We ran PBEsol on r2SCAN geometries on the antiphase boundary with (112) as its boundary plane in cubic indium(III) phosphide (#216) (after sliding sideways from the ideal structure, mean of two inequivalent boundaries) (remark: not checked against measurements; the two boundaries charge each other, so it depends on their spacing) and found that its fault energy per unit area is 601 mJ/m².
When the embedded four-layer slab with cubic stacking on (0001) in hexagonal zinc(II) sulfide (#186) (both faces together) is calculated with LDA on r2SCAN geometries (remark: not checked against measurements), the fault energy per unit area is -34.9 mJ/m².
We ran HSE06 on r2SCAN geometries on the (10-10) inversion domain boundary with the IDB* structure in hexagonal aluminum nitride (#186) (remark: not checked against measurements) and found that its fault energy per unit area is 242 mJ/m².
When the (110)-plane stacking fault in tetragonal molybdenum disilicide (#139) (with a shift of 1/4[1-11]) is calculated with r2SCAN meta-GGA (remark: this method missed its lab check), the fault energy per unit area is 323 mJ/m².
We ran RPBE on r2SCAN geometries on the intrinsic stacking fault lying in the (111) plane of random substitutional fcc Cu$_{0.5}$Pd$_{0.5}$ (without segregation) (remark: the same calculation in r2SCAN missed its lab check) and found that its SFE is 66.3 mJ/m².
We ran LDA on r2SCAN geometries on the (5,1) DSSF on (0001) in hexagonal silicon carbide (#186) (6H polytype, Zhdanov numbers counted towards the Si face) (remark: not checked against measurements) and found that its fault energy per unit area is 24.7 mJ/m².
We ran HSE06 on r2SCAN geometries on the intrinsic SF on (111) in cubic aluminum antimonide (#216) (with 2×10²⁰ free holes per cm³) (remark: not checked against measurements) and found that its fault energy per unit area is 26.1 mJ/m².
We ran r2SCAN meta-GGA on the extrinsic SF on (0001) in hexagonal indium(III) arsenide (#186) (remark: not checked against measurements) and found that its fault energy per unit area is -44.7 mJ/m² and its unrelaxed fault energy is -43.8 mJ/m².
When the four-layer hexagonal inclusion on (111) in cubic silicon (#227) (both faces together) is calculated with r2SCAN meta-GGA (remark: not checked against measurements), the fault energy per unit area is 122 mJ/m² and the unrelaxed fault energy is 130 mJ/m².
When the coherent (111) twin boundary in tetragonal titanium aluminide (#123) is calculated with r2SCAN meta-GGA (remark: not checked against measurements; a lower, probably false magnetic state was set aside), the fault energy per unit area is 89.4 mJ/m².
When the intrinsic stacking fault on (111) in BN (F-43m) (under 3% compressive strain along the plane's normal, counting the work against that constant stress) is calculated with HSE06 on r2SCAN geometries (remark: not checked against measurements), the fault energy per unit area is 340 mJ/m².
When the I2 stacking fault on (0001) in a random hcp Ti0.917Al0.083 alloy (without segregation) is calculated with RPBE on r2SCAN geometries (remark: the same calculation in r2SCAN missed its lab check), the SFE is 183 mJ/m².